Simulation summary

Compound & Symmetry & System & Functional & Remark & Result \\
\hline
ordered Ge$_{0.5}$Si$_{2.5}$N$_{4}$ & F$\bar{4}$3m, no. 216 & neutral missing Si atom (6-fold site), cell size N$_{atoms}$ = 28 & DFT (PBEsol) & - & computed maximum gap around the Fermi energy 2.475 eV; computed highest occupied to lowest unoccupied eigenvalue gap 0.000 eV \\
TaSiC$_{2}$ & P6$_{3}$mc, no. 186 & neutral interstitial Si, 32-atom simulation cell, with respect to the elemental phases & DFT (PBEsol) & - & formation energy 1.6 eV \\
AlInO$_{3}$(010) slab & Cc, no. 9 & thickness t = 6.1 Å & HSE06 hybrid DFT & - & ionization potential (IP) 7.5 eV \\
Zn$_{3}$Al & P6$_{3}$/mmc, no. 194 & - & SevenNet-0 (machine-learned potential) & - & V/N 16 Å^3/atom \\
ZrTi3Si8 & Amm2 & neutral Ti-on-Si antisite (next to 4 Si, 2 Ti and 2 Zr), 36-atom cell & AM05 & - & electronic density of states near the Fermi level (within about 0.4 eV) 0.393 states/eV per atom \\
CdMgSSe & P3m1, no. 156 & Mg-site Sb, 1 out of 9 & DFT (PBEsol) & doubtful: the moment doesn't fit the electron count, so bands are partly filled on this k-mesh & computed maximum gap around the Fermi energy 0.945 eV; computed highest occupied to lowest unoccupied eigenvalue gap 0.000 eV \\
NbTi$_{2}$Hf$_{2}$N$_{5}$(010) slab & Imm2, no. 44 & thickness t = 6.6 Å & DFT (PBE) & - & electronic density of states near the Fermi level (within about 0.2 eV) 0.421 states/eV per atom \\
Cu$_{4}$Co(100) slab & C2/m, no. 12 & thickness t = 7.3 Å & DFT (PBEsol) & - & average distance from each atom to its closest neighbor 2.456 Å; film thickness (nucleus to nucleus) 6.384 Å; minimum interatomic distance 2.443 Å \\
MgZn2O3 & Imm2 & (010) surface, 4.8 Å film & DFT (PBEsol) & - & average distance from each atom to its closest neighbor 1.882 Å; film thickness (nucleus to nucleus) 3.177 Å; minimum interatomic distance 1.852 Å \\
MoWAl(100) slab & I4mm, no. 107 & thickness t = 8.1 Å & r2SCAN meta-GGA & - & work function Φ 4.0 eV \\
W3MoSe8 & Imm2 & - & HSEsol & - & computed maximum gap around the Fermi energy 1.369 eV; computed highest occupied to lowest unoccupied eigenvalue gap 1.369 eV \\
Na5SrCaP3 & I-4m2 & - & DFT (PBEsol) & doubtful: it includes the strain energy of another functional's geometry & formation energy per atom -0.6 eV/atom \\
Ti3TaNbRu5 & Pm & - & AM05+SOC & doubtful: it includes the strain energy of another functional's geometry & E$_{mix}$ (ref. Ti$_{3}$Nb$_{2}$Ru$_{5}$ and Ti$_{3}$Ta$_{2}$Ru$_{5}$, both P2/m) 0.262 meV atom⁻¹ \\
L12 Ni$_{3}$Cu & - & - & PET-OMat-S (machine-learned potential) & - & Voigt–Reuss–Hill shear modulus 78.81 GPa; modulus of elasticity (Hill average) 208.0 GPa; alloy formation energy referenced to the Fm$\bar{3}$m phases of nickel and copper 38.07 meV atom⁻¹; Poisson's ratio (Voigt–Reuss–Hill average) 0.320; isotropic aggregate V$_{P}$ 5.727 km/s; speed of sound (shear waves, polycrystal) 2.948 km/s \\
AlTaO$_{4}$ (aluminum orthotantalate) & C2/m, no. 12 & - & DFT (PBE) & doubtful: it includes the strain energy of another functional's geometry & formation energy per atom -3.0 eV/atom \\
Ga$_{12}$SbTe$_{8}$Se$_{3}$ & P3, no. 143 & pair in the far arrangement & r2SCAN+D3(BJ) & - & computed maximum gap around the Fermi energy 0.236 eV; computed highest occupied to lowest unoccupied eigenvalue gap 0.000 eV \\
CoCuBaAs$_{2}$ & I$\bar{4}$m2, no. 119 & - & DFT (PBE) & - & electronic density of states near the Fermi level (within about 0.2 eV) 0.826 states/eV per atom; spin polarisation of the electronic states near the Fermi level -23.28 %; largest on-site spin moment 0.703 μB \\
GaScO$_{3}$ & R3c, no. 161 & - & rSCAN & doubtful: it includes the strain energy of another functional's geometry & formation energy per atom -3.0 eV/atom \\
SnPbSi4Ge6 & C222 & - & DFT (PBE) & - & calculated density 4.883 g/cm³; average distance from each atom to its closest neighbor 2.490 Å; lattice parameter a 5.803 Å; cell parameter along the b axis 17.65 Å; c-axis length 5.804 Å; mean interatomic distance between tin and its 4 nearest neighbouring atoms 2.636 Å \\
Ga$_{13}$C$_{2}$ & R$\bar{3}$m, no. 166 & - & r2SCAN meta-GGA & doubtful: it includes the strain energy of another functional's geometry & formation energy per atom 0.2 eV/atom \\
ordered InTe$_{0.5}$Se$_{0.5}$ & R3m, no. 160 & free-standing 2D crystal, 2-layer slab & r2SCAN meta-GGA & doubtful & EA 4.2 eV \\
ordered Mg$_{0.6}$Zn$_{0.4}$O & R$\bar{3}$m, no. 166 & O-site P (next to 3 Mg and 3 Zn), 1 out of 20 & DFT (PBEsol) & - & computed highest occupied to lowest unoccupied eigenvalue gap 0.000 eV \\
WTaO$_{4}$(110) slab & I4$_{1}$md, no. 109 & thickness t = 9.8 Å & DFT (PBEsol) & - & electronic density of states near the Fermi level (within about 0.2 eV) 0.293 states/eV per atom \\
ordered Sn$_{0.25}$Ge$_{1.75}$C & Cm, no. 8 & Ge-site Al (site 1 of 7), 1 out of 21 & r2SCAN+D3(BJ) & - & electronic density of states near the Fermi level (within about 0.4 eV) 0.080 states/eV per atom \\
Hf$_{4}$C$_{3}$N & R$\bar{3}$m, no. 166 & C-site Cl (site 2 of 2), 1 out of 12 & rSCAN & doubtful: it includes the strain energy of another functional's geometry & ΔE$_{sub}$ 2.0 eV \\
Fe$_{8}$W$_{3}$Ti & P3m1, no. 156 & - & DFT (PBE) & - & electronic density of states near the Fermi level (within about 0.4 eV) 1.364 states/eV per atom \\
NaCuO$_{2}$ (sodium cuprate(III)) & C2/m, no. 12 & (010)-oriented surface, thickness t = 6.9 Å & WC & - & computed band-gap energy 0.4 eV \\
MgSiTe3 & R3m & sheet, 2 layers & r2SCAN meta-GGA & doubtful & work function Φ 5.9 eV \\
ordered HgS$_{0.5}$Se$_{0.5}$ & P$\bar{4}$m2, no. 115 & neutral Hg on the S site, cell size N$_{atoms}$ = 32 & DFT (PBEsol) & doubtful & cell spin magnetic moment 0.202 μB; largest on-site spin moment 0.009 μB \\
germanium-IV(110) slab & - & 4.9 Å layer with hydrogen surface passivation & DFT (PBEsol) & - & EA 3.4 eV \\
hcp copper(0001) slab & P6$_{3}$/mmc, no. 194 & thickness t = 16.6 Å & DFT (PBE) & - & electronic density of states near the Fermi level (within about 0.2 eV) 0.332 states/eV per atom \\
Ge$_{11}$Si & P1, no. 1 & Ge-site In (site 3 of 11), 1 out of 22 & DFT (PBE) & doubtful: it includes the strain energy of another functional's geometry & ΔE$_{sub}$ 0.7 eV \\